{"formula": "amorphous InGaZnO4 cooled from the melt at 3 K/ps", "case": "O atom (bonded to 1 In and 2 Ga; 2.63 Å from the defect) at an O vacancy holding two H (charge 0; as two H on metals; the missing O was bonded to 2 In and 1 Ga; nearest metals Ga at 1.9 Å, In at 2.0 Å, In at 2.5 Å, Zn at 3.1 Å and Ga at 3.4 Å)", "xc": "DFT-r2SCAN", "remark": "not checked against measurements; a learned potential made the glass; with the core hole its sign may differ", "initial-state chemical shift of the O 1s binding energy from its mean in the defect-free film [eV]": -0.33, "initial-state contribution to the O 1s binding energy shift, referenced to the same atom with no defect present [eV]": 0.11}
{"formula": "amorphous multicomponent oxide with In, Ga and Zn cations in a mole ratio of 5:1:3", "case": "O atom (bonded to 3 In and 1 Zn; 2.60 Å from the defect) at an O vacancy holding one H (charge +1; as H on metal; the missing O was bonded to 3 In and 1 Zn; nearest metals Zn at 1.6 Å, In at 2.1 Å, In at 2.6 Å, Zn at 3.0 Å and In at 3.0 Å)", "xc": "DFT-r2SCAN", "remark": "not checked against measurements; a learned potential made the glass; without the cell's charged background, about 0.2 eV higher per unit of positive charge; with the core hole its sign may differ", "initial-state chemical shift of the O 1s binding energy from its mean in the defect-free film [eV]": 0.31, "initial-state contribution to the O 1s binding energy shift, referenced to the same atom with no defect present [eV]": 0.43}
{"formula": "amorphous multicomponent oxide with In, Ga and Zn cations in a mole ratio of 1:1:4", "case": "O atom (bonded to 4 Zn; to 3 Zn without the defect; 3.12 Å from the defect) at an O vacancy holding two H (charge +2; as one H on metal and a hydroxyl; the missing O was bonded to 4 Zn; nearest metals Zn at 2.0 Å, Zn at 2.3 Å, Zn at 2.3 Å, Zn at 2.3 Å and Zn at 3.5 Å)", "xc": "DFT-r2SCAN", "remark": "not checked against measurements; a learned potential made the glass; without the cell's charged background, about 0.2 eV higher per unit of positive charge; with the core hole its sign may differ", "initial-state chemical shift of the O 1s binding energy from its mean in the defect-free film [eV]": 0.04, "initial-state contribution to the O 1s binding energy shift, referenced to the same atom with no defect present [eV]": 0.33}
{"formula": "amorphous In-Zn oxide (In:Zn = 1:1)", "case": "O atom (bonded to 2 In and 2 Zn; 2.39 Å from the defect) at an O vacancy holding one H (charge +1; as H on metal; the missing O was bonded to 3 In and 1 Zn; nearest metals In at 2.0 Å, In at 2.3 Å, In at 2.5 Å, Zn at 2.6 Å and Zn at 2.6 Å)", "xc": "DFT-r2SCAN", "remark": "not checked against measurements; a learned potential made the glass; without the cell's charged background, about 0.2 eV higher per unit of positive charge; with the core hole its sign may differ", "initial-state chemical shift of the O 1s binding energy from its mean in the defect-free film [eV]": 0.37, "initial-state contribution to the O 1s binding energy shift, referenced to the same atom with no defect present [eV]": 0.20}
{"formula": "amorphous multicomponent oxide with In, Ga and Zn cations in a mole ratio of 1:4:1", "case": "O atom (bonded to 3 Ga; 2.98 Å from the defect) at an O vacancy (charge +2; the missing O was bonded to 3 Ga; nearest metals Ga at 1.8 Å, Ga at 2.1 Å, Ga at 2.3 Å, In at 2.8 Å and Ga at 3.3 Å)", "xc": "DFT-r2SCAN", "remark": "not checked against measurements; a learned potential made the glass; includes a lasting rearrangement of the glass; without the cell's charged background, about 0.2 eV higher per unit of positive charge; with the core hole its sign may differ", "initial-state chemical shift of the O 1s binding energy from its mean in the defect-free film [eV]": 0.72, "initial-state contribution to the O 1s binding energy shift, referenced to the same atom with no defect present [eV]": 0.56}
{"formula": "amorphous multicomponent oxide with In, Ga and Zn cations in a mole ratio of 10:1:1", "case": "O atom (bonded to 2 In and 1 Zn; 2.99 Å from the defect) at interstitial H (charge -1; as H on metal; nearest metals In at 1.8 Å, In at 1.9 Å, Ga at 3.1 Å, Ga at 3.3 Å and In at 3.3 Å)", "xc": "DFT-r2SCAN", "remark": "not checked against measurements; a learned potential made the glass; usually not the lowest form at this charge; includes a lasting rearrangement of the glass; without the cell's charged background, about 0.2 eV higher per unit of positive charge; with the core hole its sign may differ", "initial-state chemical shift of the O 1s binding energy from its mean in the defect-free film [eV]": -0.58, "initial-state contribution to the O 1s binding energy shift, referenced to the same atom with no defect present [eV]": 0.01}
{"formula": "amorphous indium zinc oxide with an atomic In:Zn ratio of 1:2", "case": "O atom (bonded to 2 In and 1 Zn; 3.52 Å from the defect) at interstitial H (charge -1; as a hydroxyl; nearest metals Zn at 2.5 Å, Zn at 2.5 Å, In at 2.5 Å, Zn at 2.6 Å and Zn at 2.8 Å)", "xc": "DFT-r2SCAN", "remark": "not checked against measurements; a learned potential made the glass; metals trap two of the electrons, and in HSE06 such forms are almost never as stable as charge +1; without the cell's charged background, about 0.2 eV higher per unit of positive charge; with the core hole its sign may differ", "initial-state chemical shift of the O 1s binding energy from its mean in the defect-free film [eV]": -0.36, "initial-state contribution to the O 1s binding energy shift, referenced to the same atom with no defect present [eV]": -0.02}
{"formula": "amorphous indium zinc oxide with an atomic In:Zn ratio of 2:1", "case": "O atom (bonded to 2 In and 2 Zn; 3.17 Å from the defect) at an O vacancy (charge +2; the missing O was bonded to 1 In and 3 Zn; nearest metals Zn at 2.0 Å, Zn at 2.0 Å, Zn at 2.3 Å, In at 2.7 Å and In at 3.3 Å)", "xc": "DFT-r2SCAN", "remark": "not checked against measurements; a learned potential made the glass; without the cell's charged background, about 0.2 eV higher per unit of positive charge; with the core hole its sign may differ", "initial-state chemical shift of the O 1s binding energy from its mean in the defect-free film [eV]": 0.01, "initial-state contribution to the O 1s binding energy shift, referenced to the same atom with no defect present [eV]": 0.23}